Calculated properties

Compound	Case	Method	Remark	Result
three-coordinated Si defect (2 × Si, 1 × O neighbors) near the interface of Si(001) with Al2O3	0.6 Å into the Si from interface 2, the lower (001) face of Si against Al2O3, total charge 0, reaction: Si• + HCl → Si-Cl + H	r2SCAN+rVV10	one path at one site in one model; the released atom ends up bonded, not free; an end point may not be fully relaxed; the path dips below its start; not checked against measurements	energy change from the isolated neutral dangling bond and gaseous HCl to the initial state 0.34 eV
a Si dangling bond (backed by two Si and one O) near the interface of HfO2 on Si(001)	0.4 Å into the Si from interface 1, the upper (001) face of Si against HfO2, total charge 0, reaction: Si• + HCl → Si-Cl + H	r2SCAN+rVV10	one path at one site in one model; the released atom ends up bonded, not free; the start was held apart, and is no minimum; not checked against measurements	energy change from the isolated neutral dangling bond and gaseous HCl to the initial state 0.67 eV
a Ga dangling bond (backed by three N) near the interface of SiO2 on the polar faces of Al0.25Ga0.75N	0.6 Å into the Al0.25Ga0.75N from interface 1, the metal face, (0001), of Al0.25Ga0.75N against SiO2, total charge 0, reaction: among the atoms of Ga• + HCl, a step that breaks Ga-Cl, Ga-H, Ga-O and Cl-H and forms Al-Cl and O-H	RPBE	one path at one site in one model; may include a change elsewhere in the stack; not checked against measurements	energy change from the isolated neutral dangling bond and gaseous HCl to the initial state 0.76 eV; energy of the final state with respect to the neutral dangling bond plus free HCl -0.32 eV